ZrNb2ReS8 (P3m1) / vdW-DF-cx / net magnetization 0.00 Bohr magnetons per atom
MoFe5 (C2/m) / DFT (r2SCAN) (remark: doubtful) / net magnetization 1.88 Bohr magnetons per atom
L21 GdPd2In, -1% biaxial strain in the (001) plane / optB88-vdW+U / net magnetization 1.81 Bohr magnetons per atom
FeB (#63), +4.5% shear strain between [100] and [001] / DFT (LDA) / net magnetization 0.68 Bohr magnetons per atom [expt.: unstrained FeB (FeB type, Pnma): saturation moment per atom = 0.56 μB (bulk magnetic measurements)]
TiAgF6 (#2), +1.5% biaxial strain in the (001) plane / DFT (LDA) / net magnetization 0.12 Bohr magnetons per atom
VSeTe (#12) / PBEsol+SOC / net magnetization 0.17 Bohr magnetons per atom
Co2B (I4/mcm), +0.8% biaxial strain in the (001) plane / DFT (PBEsol) / net magnetization 0.60 Bohr magnetons per atom [expt.: unstrained Co2B (Al2Cu type, I4/mcm): saturation moment per atom = 0.507 μB (bulk magnetic measurements)]
Zr2Co2Ag (#71), -0.75% biaxial strain in the (001) plane / AM05 / net magnetization 0.06 Bohr magnetons per atom